First-principles data

an isolated pair of neutral Ti and Fe atoms, lowest electronic state found, head-on collision, by centre-of-mass energy | scalar-relativistic CCSD(T) (remark: not checked against measurements; less sure, as one determinant describes the pair poorly) | minimum interatomic separation R_min in a collision at 1 eV: 1.406 Å | minimum interatomic separation R_min in a collision at 3 eV: 1.343 Å | minimum interatomic separation R_min in a collision at 10 eV: 1.228 Å
Al(C2H5)2Br adsorbed on the Al/Sc-terminated Al3Sc(111) surface | detailed balance with unit sticking on RPBE//rev-vdW-DF2 (remark: the same calculation in rev-vdW-DF2 missed its lab check on binding energies; some starts fell apart, so it may be short-lived) | log10 of the desorption rate constant in s⁻¹ at 200 °C: 12.3 | log10 of the desorption rate constant in s⁻¹ at 300 °C: 13.1 | log10 of the desorption rate constant in s⁻¹ at 400 °C: 13.7
sublimation Al2(NHtBu)2(NMe2)4(s) → Al2(NHtBu)2(NMe2)4(g), molecular crystal, space group P21/c, 2 formula units per primitive cell | r2SCAN-D4//rev-vdW-DF2 (remark: the same calculation in rev-vdW-DF2 missed its lab check on differences between like compounds) | vibrationless sublimation energy Δ_subE at 0 K: 120.4 kJ mol⁻¹ | approximate solid-to-gas enthalpy change at 298 K (static energy change − 2RT): 115.5 kJ mol⁻¹ | D4 dispersion contribution to the static sublimation energy: 82.9 kJ mol⁻¹
formation of neutral [RuO(OH)4] and H⁺ from the [RuO2(OH)(H2O)2]⁺ cation in water | ωB97M-V/SMD//B3LYP-D4 with no outer waters and a literature proton hydration energy (remark: this method missed its lab check; the method's mean absolute error on like measurements is 4.1 log units; a closed shell was kept, though an open one is lower) | pKa (25 °C): -11.4 | standard Gibbs free energy change for the reaction at 25 °C: -65.2 kJ mol⁻¹
acetic acid adsorbed on β-Si3N4(0001) with 6.0 NH2 and 6.0 NH per nm², coverage 0.67 per nm², intact | RPBE-D3//r2SCAN+rVV10 (remark: not checked against measurements) | adsorbate binding energy E_b (more negative = stronger binding): -0.72 eV
beta-Ga2O3 (C2/m), Zn on Ga's site, tetrahedral Ga site, charge -1 | HSE06 hybrid DFT | on-site IFC of Zn (softest axis): 10.9 eV/Å² | middle eigenvalue of the on-site force-constant matrix of Zn: 14.2 eV/Å² | maximum principal value of the onsite force-constant tensor Φ_ii of the zinc atom: 16.0 eV/Å²
bare Si(111)-(2×2) surface with adatoms, reaction GeH4(g) → GeH3* + H* (dissociative adsorption; GeH3 goes to the Si adatom and H to the Si rest atom) at an adatom and the nearest rest atom (bare Si and bare Si), 1.54 nm² cell | rev-vdW-DF2//r2SCAN+rVV10 (remark: not checked against measurements) | ΔE_ads before reaction (negative if bound): -0.28 eV | energy change on going from the separated reactants to the product: -1.73 eV
densified glassy SiO2 with a single Cu interstitial, charge 0, mean over cells' lowest sites | r2SCAN meta-GGA (remark: this method missed its lab check; the glass is a bond-switching model) | shortest interatomic distance from Cu: 1.81 Å
gaseous SiMe3(OAc), name: (acetato)trimethylsilane | ωB97M-V//ωB97X-D3(BJ) | ΔE_relax (cation, neutral geometry → cation geometry): -1.15 eV
anatase TiO2 (I41/amd), N on O's site, charge -1, atom: Ti with 1 N at 1.92 Å and 5 O at 1.94 to 2.12 Å, 1.9 Å from the defect | HSE06 ΔSCF on r2SCAN geometries (remark: such values missed their lab check, which had only other elements) | ΔE_B(Ti 2p) relative to the perfect crystal: -0.85 eV
gas-phase reaction Al(CH3)2Cl → Al(CH3) + CH3Cl | r2SCAN+rVV10//PBE0-D3(BJ) (remark: not checked against measurements) | enthalpy of reaction at 298 K: 370.4 kJ mol⁻¹
electron-attachment-induced fragmentation of vapor-phase SiHFClI into SiHFCl⁻ and neutral I | B2GP-PLYP-D3(BJ)//ωB97X-D3(BJ) (remark: not checked against measurements) | thermodynamic threshold (T = 0 K): 1.26 eV